Within GGA-PBEsol, Cu₂HgGeSTe₃ (Cm) is found to have an electronic density of states near the Fermi level (within about 0.2 eV) of 0.070 states/eV per atom.
Within r²SCAN, the Sc₃SiN(100) surface (P4/mbm) (6.0-Å-thick slab) is found to have an electronic density of states near the Fermi level (within about 0.2 eV) of 1.010 states/eV per atom.
A (100) surface slab of MgZrSb (~11 Å thick, indexed on the ordered crystal's axes, outermost Mg replaced by Cd) was studied in vdW-DF3-opt2, where its electronic density of states near the Fermi level (within about 0.2 eV) equals 0.430 states/eV per atom.
The (110) surface of Ru2NiGeSi2 (P4/mmm) (4.2 Å film) was studied in GGA-PBEsol, where its electronic density of states near the Fermi level (within about 0.2 eV) equals 0.507 states/eV per atom.
the YPtAg₂(100) surface (I4/mmm) (8.0-Å-thick slab) was studied in GGA-PBEsol, where its electronic density of states near the Fermi level (within about 0.2 eV) equals 0.546 states/eV per atom.
The (11-20) surface of MgAu2ZnAl (P3m1) (4.4 Å film) was studied in LDA, where its electronic density of states near the Fermi level (within about 0.2 eV) equals 0.406 states/eV per atom.
ZrSeTe (C2/m) was studied in LDA, where its electronic density of states near the Fermi level (within about 0.2 eV) equals 0.157 states/eV per atom.
Within r2SCAN+rVV10, the HfCoSi(100) surface (I4/mmm) (5.5-Å-thick slab) is found to have an electronic density of states near the Fermi level (within about 0.2 eV) of 0.601 states/eV per atom.